DFT results

r2SCAN gives the Ge1 Hg1 S4 Zn1 (100) surface in I-4 an E_surf of 0.5 J/m^2.

r2SCAN+rVV10 gives the (010) surface of (C2H6)(CH4)(HCl)2(PBrF2) in P-1 (remark: perhaps lowered by a distortion) an E_surf of 0.1 J/m^2.

r2SCAN+rVV10 gives the Sc1 Si1 Te3 (0001) surface in R-3 an E_surf of 0.1 J/m^2.

r2SCAN+rVV10 predicts that the P4 Se2 Si1 (001) surface in P-1 has an E_surf of 0.1 J/m^2.

r2SCAN predicts that the ordered CdTe0.5S0.5 (100) surface in P-4m2 has an E_surf of 0.3 J/m^2.

r2SCAN+U gives the Cd2 Ni1 O4 (100) surface in C2/m (ISPIN = 1) an E_surf of 1.1 J/m^2.

r2SCAN gives the S8 Sc4 Sn1 (001) surface in C2/m an E_surf of 0.4 J/m^2.

r2SCAN predicts that the (100) surface of TiPdPb in F-43m has an E_surf of 1.4 J/m^2.

r2SCAN+rVV10 gives the Br5 K1 Sn2 (213) surface in I4/mcm an E_surf of 0.2 J/m^2.

r2SCAN gives the (100) surface of La3Cu3Bi4 in I-43d (remark: may be polar) an E_surf of 1.0 J/m^2.

r2SCAN gives the (01-12) surface of CaLa3Rh8 in R3m an E_surf of 1.5 J/m^2.

r2SCAN predicts that the B4 Co4 Cu1 Fe1 Ni2 (100) surface in Pm has an E_surf of 2.8 J/m^2.

r2SCAN+rVV10 predicts that the In1 Se2 (001) surface in C2/m has an E_surf of 0.1 J/m^2.

r2SCAN gives the (0001) surface of KY2AgO4 in P-3m1 an E_surf of 0.7 J/m^2.

r2SCAN gives the Al3 C1 N3 Si1 (120) surface in Pmn2_1 an E_surf of 2.1 J/m^2.

r2SCAN predicts that the scandium oxide (112) surface in Pna2_1 has an E_surf of 1.4 J/m^2.

PBEsol predicts that the (110) surface of LiCaMgAlS4 in Pc has an E_surf of 0.6 J/m^2.

r2SCAN predicts that the Cu4 Gd1 Mn1 (100) surface in F-43m has an E_surf of 1.5 J/m^2.

r2SCAN predicts that the In3 Ni1 Rh1 Ru1 Zr3 (20-21) surface in P-6 (ISPIN = 1) has an E_surf of 1.6 J/m^2.

r2SCAN gives the Mg2 Pd2 Sr1 (102) surface in I4/mmm an E_surf of 0.9 J/m^2.

r2SCAN predicts that the (211) surface of B2 HfPt in Pm-3m (remark: perhaps lowered by a distortion) has an E_surf of 1.4 J/m^2.

r2SCAN+U predicts that the Ba1 Ni1 O2 (131) surface in Cmcm (ISPIN = 1) has an E_surf of 1.1 J/m^2.

r2SCAN predicts that the Ca1 Cu2 Ga1 (101) surface in Pna2_1 has an E_surf of 1.1 J/m^2.

PBEsol predicts that the Ge1 Pb3 Tm5 (10-11) surface in P6_3/mcm has an E_surf of 1.2 J/m^2.